Calculated properties

When LiAlSe2(010) surface in #33 (8.3 Å film) is calculated with HSEsol, the VBM depth below vacuum is 6.91 eV.
We ran LDA on the (11-20) surface of LiNbO2 in R3m (10.1 Å film) and found that its VBM depth below vacuum is 3.34 eV.
When tetragonal Cd$_2$ZnSeTe$_2$(100) surface in I$\bar{4}$m2 (4.4 Å film) is calculated with optB88-vdW, the VBM depth below vacuum is 5.51 eV.
When a sheet of InClBr2 in C2 (3 layers) is calculated with LDA, the VBM depth below vacuum is 7.59 eV.
We ran HISS on a (10-11) film of SiO$_2$ (about 14 Å thick, with S for the outermost O) and found that its VBM depth below vacuum is 7.65 eV.
When tetragonal Ga$_2$GeSe(110) surface in I$\bar{4}$2d (8.1 Å film) is calculated with HSE06, the VBM depth below vacuum is 5.17 eV.
We ran PBEsol on the (100) surface of In3PAs2 in Imm2 (4.3 Å film) and found that its VBM depth below vacuum is 5.20 eV.
We ran HSE06 on cubic CsInBr$_3$(110) surface in Fm$\bar{3}$m (16.1 Å film) and found that its VBM depth below vacuum is 5.87 eV.
We ran r²SCAN on a sheet of InNbO$_3$ and found that its VBM depth below vacuum is 5.88 eV.
When monoclinic Rb$_2$CaSn$_2$Se$_4$(010) surface in C2/m (6.2 Å film) is calculated with BEEF-vdW (remark: doubtful: the cell's symmetry or starting geometry may have kept it from a lower structure), the VBM depth below vacuum is 4.68 eV.
When a sheet of trigonal Sn$_4$TeS$_7$ in P3m1 (2 layers) is calculated with SCAN+rVV10 (remark: doubtful), the VBM depth below vacuum is 6.52 eV.
When the (100) surface plane of MoRbPO5Cl in P4/nmm, No. 129 (6.5 Å film) is calculated with HSE06, the VBM depth below vacuum is 6.08 eV.
We ran SCAN+rVV10 on cubic SrSnF$_6$(001) surface in Fm$\bar{3}$m (4.4 Å film) and found that its VBM depth below vacuum is 9.10 eV.
We ran LDA on a sheet of GeBiSbTe4 in C2/m (1 layer) and found that its VBM depth below vacuum is 5.16 eV.
We ran r²SCAN on a sheet of monoclinic HfSn$_2$S$_6$ in C2/m (2 layers) and found that its VBM depth below vacuum is 6.93 eV.
We ran HSE06 on trigonal InB$_3$N$_4$(11$\bar{2}$0) surface in P3m1 (5.5 Å film) (remark: doubtful: the cells may differ in a second way, such as a distortion that only some of them made, so their differences needn't come from the stated change) and found that its VBM depth below vacuum is 5.63 eV.
When a sheet of triclinic MgGeF$_4$ in P1 (1 layer) is calculated with HSEsol, the VBM depth below vacuum is 7.94 eV.
We ran PBEsol on orthorhombic Ca$_2$CdSbBi(100) surface in Cmc2$_1$ (9.3 Å film) and found that its VBM depth below vacuum is 3.98 eV.
We ran r²SCAN on monoclinic Mg$_2$CdO$_3$(010) surface in Cc (5.0 Å film) and found that its VBM depth below vacuum is 5.52 eV.
We ran LDA on the (100) surface of Sr5S4Se in C2/m (18.4 Å film) and found that its VBM depth below vacuum is 3.30 eV.
We ran HSE06 on monoclinic KMnF$_4$(010) surface in P2$_1$/c (7.7 Å film) and found that its VBM depth below vacuum is 7.66 eV.
When the (100) surface of SnPtO4 in Cmmm (13.1 Å film) is calculated with rSCAN, the VBM depth below vacuum is 7.18 eV.
We ran HSE06 on cubic TaOsSb(110) surface in F$\bar{4}$3m (10.9 Å film) and found that its VBM depth below vacuum is 4.32 eV.
When tetragonal MgZnO$_2$(100) surface in P4/nmm (7.5 Å film) is calculated with HSE06, the VBM depth below vacuum is 5.34 eV.
When the (11-20) surface of CsFeGaF6 in P312 (8.1 Å film) is calculated with HISS, the VBM depth below vacuum is 7.03 eV.
When tetragonal Tl$_2$SeCl$_2$Br$_4$(101) surface in I4/m (17.4 Å film) is calculated with HSE06, the VBM depth below vacuum is 7.08 eV.
When the (100) surface of HgZnTe2 in Pmn21 (4.4 Å film) is calculated with HSE06, the VBM depth below vacuum is 5.68 eV.
When monoclinic La$_3$NPSb(010) surface in P2$_1$/m (12.9 Å film) is calculated with r²SCAN+SOC, the VBM depth below vacuum is 3.02 eV.
When a neutral Sn-on-Ti antisite (next to 4 S and 2 Se) in a sheet of TiSnS3Se (36-atom cell) is calculated with r²SCAN+rVV10 (remark: doubtful), the VBM depth below vacuum is 6.32 eV.
When a sheet of monoclinic ZrPt$_2$S$_6$ in C2/m (2 layers) is calculated with rVV10 (remark: doubtful: the cells may differ in a second way, such as a distortion that only some of them made, so their differences needn't come from the stated change), the VBM depth below vacuum is 6.08 eV.
When orthorhombic BaSr$_2$O$_3$(100) surface in Immm (7.4 Å film) is calculated with r²SCAN, the VBM depth below vacuum is 3.06 eV.
We ran PBEsol on Se$_{\mathrm{S}}$ (next to 2 Hf and 1 Zr) in a sheet of Hf$_3$ZrS$_8$ (1 in 24) and found that its VBM depth below vacuum is 6.27 eV.